Simulation summary

crystal & symmetry & case & functional & remark & result \\
\hline
Nb5Se4 & I4/m & (0 0 1)-oriented surface, 5.1 Å thick film & DFT (PBEsol) & doubtful & DOS within ~0.2 eV of EF 0.690 states/eV per atom \\
NbPd2Al3 & P4/mmm & (1 0 1)-oriented surface, 8.5 Å thick film & r2SCAN meta-GGA & - & DOS within ~0.2 eV of EF 0.483 states/eV per atom \\
ScHfIr2 & P4/mmm & (1 1 0)-oriented surface, 6.6 Å thick film & HISS & - & DOS within ~0.2 eV of EF 0.514 states/eV per atom \\
Ti6NO2 & P-31m & (11-20)-oriented surface, 5.1 Å thick film & DFT (PBEsol) & - & DOS within ~0.2 eV of EF 1.532 states/eV per atom \\
Co5Al & P-62m & (10-10) surface, 7.4 Å film & DFT (PBEsol) & - & DOS within ~0.2 eV of EF 1.141 states/eV per atom; spin polarisation near the Fermi level -58.14 %; max. atomic spin moment ms 1.647 μB \\
V3B2 & P4/mbm & (100) surface, 11.4 Å film & r2SCAN meta-GGA & - & DOS within ~0.2 eV of EF 0.557 states/eV per atom \\
Zr2NbAg & P4/mmm & (1 1 0)-oriented surface, 7.2 Å thick film & HSE06 hybrid DFT & - & DOS within ~0.2 eV of EF 1.119 states/eV per atom \\
Au4Ag5In & - & (100) film, about 7 Å thick (on the ordered crystal's own axes), with Pt for the outermost Ag & DFT-LDA & doubtful & DOS within ~0.2 eV of EF 0.281 states/eV per atom \\
TaPd5Al4 & P4/mmm & (1 1 0)-oriented surface, 6.3 Å thick film & HSE06 hybrid DFT & - & DOS within ~0.2 eV of EF 0.317 states/eV per atom \\
MoO2 & - & (111) film, about 8 Å thick, with S for the outermost O & WC & - & DOS within ~0.2 eV of EF 0.661 states/eV per atom; spin polarisation near the Fermi level 1.65 %; max. atomic spin moment ms 1.231 μB \\
Nb2CSb & R-3m & - & r2SCAN+SOC & - & DOS within ~0.2 eV of EF 0.662 states/eV per atom; Fermi-surface average of vF 4.265 10⁵ m/s \\
Ti2CSb & P6_3/mmc & - & r2SCAN+SOC & - & DOS within ~0.2 eV of EF 0.660 states/eV per atom \\
HfZrN2 & P63/mmc & (11-20) surface, 7.9 Å film & GAM & - & DOS within ~0.2 eV of EF 0.369 states/eV per atom \\
La6GeTe5 & C2/m & (0 1 0)-oriented surface, 20.2 Å thick film & vdW-DF & - & DOS within ~0.2 eV of EF 0.597 states/eV per atom \\
V5Ir & Cmmm & (010) surface, 6.2 Å film & HSE06 hybrid DFT & - & DOS within ~0.2 eV of EF 0.856 states/eV per atom \\
Pd5Au7 & C2/m & (1 0 0)-oriented surface, 6.4 Å thick film & r2SCAN meta-GGA & doubtful & DOS within ~0.2 eV of EF 0.614 states/eV per atom \\
Zr2ZnN & Cmcm & (0 0 1)-oriented surface, 4.4 Å thick film & HISS & - & DOS within ~0.2 eV of EF 0.390 states/eV per atom \\
PtNi2 & C2/m & (0 1 0)-oriented surface, 5.5 Å thick film & HSE06 hybrid DFT & doubtful: the run may have ended in a false, metastable or unconverged electronic or spin state & DOS within ~0.2 eV of EF 0.252 states/eV per atom; spin polarisation near the Fermi level -39.73 %; max. atomic spin moment ms 1.352 μB \\
ScHfIrCu & F-43m & (1 1 0)-oriented surface, 9.1 Å thick film & HSE06 hybrid DFT & - & DOS within ~0.2 eV of EF 0.535 states/eV per atom \\
Zr3O2 & R-3c & - & r2SCAN+D3(BJ) & - & DOS within ~0.2 eV of EF 0.189 states/eV per atom \\
SrIr2In2 & P4/nmm & (1 0 0)-oriented surface, 9.0 Å thick film & r2SCAN meta-GGA & - & DOS within ~0.2 eV of EF 0.601 states/eV per atom \\
LaCo2Ga5 & Immm & (010) surface, 10.2 Å film & DFT (PBEsol) & - & DOS within ~0.2 eV of EF 0.566 states/eV per atom \\
Sc4ZrAg5 & P4/mmm & - & DFT (PBEsol) & - & DOS within ~0.2 eV of EF 0.968 states/eV per atom \\
Hf6ZnSn2 & P-62m & - & HSE06 hybrid DFT & - & DOS within ~0.2 eV of EF 0.569 states/eV per atom \\
Ti2MoPd & Fm-3m & (110) surface, 4.4 Å film & DFT (PBEsol) & - & DOS within ~0.2 eV of EF 0.794 states/eV per atom \\
B19 MoRh & - & (0 0 1)-oriented surface, 19.1 Å thick film & optB88-vdW & - & DOS within ~0.2 eV of EF 0.860 states/eV per atom \\
Zr5Se4 & I4/m & - & BEEF-vdW & - & DOS within ~0.2 eV of EF 0.676 states/eV per atom \\
Ti3Co2Al3 & P-62m & (10-10)-oriented surface, 5.8 Å thick film & HSE06 hybrid DFT & - & DOS within ~0.2 eV of EF 0.691 states/eV per atom \\
NpOSe & P4/nmm & (1 0 0)-oriented surface, 9.5 Å thick film & DFT (PBEsol) & doubtful & DOS within ~0.2 eV of EF 1.994 states/eV per atom; spin polarisation near the Fermi level 100 % \\
Mn3Ge & P6_3/mmc & (10-11)-oriented surface, 15.0 Å thick film & HISS & - & DOS within ~0.2 eV of EF 0.376 states/eV per atom; spin polarisation near the Fermi level -22.94 %; max. atomic spin moment ms 3.964 μB \\
Ni3Al2 & Fdd2 & (1 0 0)-oriented surface, 8.4 Å thick film & SOGGA & - & DOS within ~0.2 eV of EF 0.678 states/eV per atom \\
Mg2Ga2Al3 & C2/m & (1 0 0)-oriented surface, 9.5 Å thick film & vdW-DF-cx & - & DOS within ~0.2 eV of EF 0.271 states/eV per atom \\